First-principles data

At the DFT (r2SCAN) level, NbO4V (space group Cmmm) shows a ρ_calc of 5.21 g/cc, an energy relative to the most stable decomposition products of 34 meV/atom and a cohesive energy Ec of 6.53 eV atom⁻¹.
At the r2SCAN+rVV10 level, Bi2La3Ni2O4 (space group I4/mmm) shows a ρ_calc of 8.03 g/cc, an energy relative to the most stable decomposition products of 108 meV/atom, a cohesive energy Ec of 5.81 eV atom⁻¹ and a DOS at the Fermi level of 0.25 per eV per atom.
At the r2SCAN+U level, CaV2O4 (space group P21/c) shows a ρ_calc of 4.61 g/cc and an energy relative to the most stable decomposition products of -72 meV/atom.
According to DFT (r2SCAN), AlGeLi (space group F-43m) has a ρ_calc of 3.33 g/cc, an energy relative to the most stable decomposition products of -153 meV/atom and a cohesive energy Ec of 3.37 eV atom⁻¹.
At the DFT (r2SCAN) level, CaCu5O12V2 (space group P2) shows a ρ_calc of 5.49 g/cc, an energy relative to the most stable decomposition products of 85 meV/atom, a cohesive energy Ec of 4.82 eV atom⁻¹ and a DOS at the Fermi level of 0.19 per eV per atom.
At the r2SCANh level, AgCa7O16Zn8 (space group Pm) shows a ρ_calc of 5.08 g/cc and an energy relative to the most stable decomposition products of 73 meV/atom.
At the r2SCAN+U+rVV10 level, Cr2NiO7 (space group R-3) shows a ρ_calc of 3.05 g/cc.
At the DFT (r2SCAN) level, Sc4Rh3Sn (space group P4/mmm) shows a ρ_calc of 6.99 g/cc, an energy relative to the most stable decomposition products of 96 meV/atom, a cohesive energy Ec of 5.35 eV atom⁻¹ and a DOS at the Fermi level of 0.45 per eV per atom.
According to DFT (r2SCAN), Mg2Hf5B8 (space group P-3m1) has a ρ_calc of 9.20 g/cc, a cohesive energy Ec of 6.49 eV atom⁻¹ and a DOS at the Fermi level of 0.166 per eV per atom.
According to DFT (r2SCAN), As10Cs2Na2P2Si11Sn (space group Pm) has a ρ_calc of 3.29 g/cc, an energy relative to the most stable decomposition products of 23 meV/atom and a cohesive energy Ec of 3.64 eV atom⁻¹.
At the HSEsol level, Cd18RaSe36Zn17 (space group P-4m2) shows a ρ_calc of 5.60 g/cc and an energy relative to the most stable decomposition products of 37 meV/atom.
At the DFT (r2SCAN) level, BiCu4Na2O8 (space group Ibam) shows a ρ_calc of 5.77 g/cc, a cohesive energy Ec of 3.87 eV atom⁻¹ and a DOS at the Fermi level of 0.17 per eV per atom.
At the r2SCAN+D4 level, (CH4)(S8) (space group P4/n) shows a ρ_calc of 1.81 g/cc and an energy relative to the most stable decomposition products of 4 meV/atom.
According to r2SCAN+rVV10, DyY3S6 (space group P21/m) has a ρ_calc of 4.83 g/cc and an energy relative to the most stable decomposition products of 0 meV/atom.
According to DFT (r2SCAN), Be2MgN2 (space group P-3m1) has a ρ_calc of 3.09 g/cc, an energy relative to the most stable decomposition products of -93 meV/atom and a cohesive energy Ec of 4.99 eV atom⁻¹.
According to r2SCAN+rVV10, CuCd2GaTe4 (space group I-42m) has a ρ_calc of 5.88 g/cc, an energy relative to the most stable decomposition products of 24 meV/atom and a cohesive energy Ec of 2.86 eV atom⁻¹.